{"compound": "Pt5Ag3", "space_group": "Amm2", "system": "-0.5% biaxial strain in the (001) plane", "method": "GGA-PBEsol", "density of states within about 0.2 eV of the Fermi level [states/eV per atom]": 0.791, "energy relative to the unstrained cell [meV/atom]": 0.765, "mean in-plane stress, positive in tension [GPa]": -1.641}
{"compound": "C26H26S2", "space_group": "P-1", "system": "at 3 GPa", "method": "optB88-vdW", "theoretical smallest direct gap [eV]": 2.248}